r2SCAN+rVV10 predicts that a freestanding HfO2 membrane with (110) faces and 8 cation layers, derived from the polar oIII polymorph (Pca2_1) (polar axis c, with 3 HF taken up on each face per 36 Å² cell) (remark: not checked against measurements) has a mean bond length in cation plane 1 from each surface, averaged over both sides of 2.100 Å, a mean bond length in cation plane 2 from each surface, averaged over both sides of 2.117 Å, a mean bond length in cation plane 3 from each surface, averaged over both sides of 2.130 Å and a mean bond length in cation plane 4 from each surface, averaged over both sides of 2.128 Å.
r2SCAN+rVV10 predicts that a free-standing ZrO2 slab (parent phase: non-polar orthorhombic Pbcn, orientation: (111), cation layers: 5) (indexed on a 5.0 × 5.6 × 5.2 Å cell, with 2 H2O taken up on each face per 48 Å² cell) (remark: not checked against measurements; the Pbcn crystal isn't quite a minimum; it may have no barrier to the lower form; only metastable) has a mean bond length in cation plane 1 from each surface, averaged over both sides of 2.089 Å, a mean bond length in cation plane 2 from each surface, averaged over both sides of 2.096 Å and a mean bond length in cation plane 3 from each surface, averaged over both sides of 2.095 Å.
r2SCAN+rVV10 gives a freestanding Hf0.5Zr0.5O2 membrane with (111) faces and 5 cation layers, derived from the polar oIII polymorph (Pca2_1) (polar axis c, Hf and Zr in alternate planes, with 4 H2O taken up on each face and 1 × (H⁺ taken off on the positive face and H⁺ added on the negative face) per 45 Å² cell) (remark: not checked against measurements) a mean metal–ligand bond distance ⟨d⟩ in metal layer 1 numbered from the positive polar face of 2.160 Å, a mean metal–ligand bond distance ⟨d⟩ in metal layer 2 numbered from the positive polar face of 2.141 Å, a mean metal–ligand bond distance ⟨d⟩ in metal layer 3 numbered from the positive polar face of 2.140 Å, a mean metal–ligand bond distance ⟨d⟩ in metal layer 4 numbered from the positive polar face of 2.139 Å and a mean metal–ligand bond distance ⟨d⟩ in metal layer 5 numbered from the positive polar face of 2.141 Å.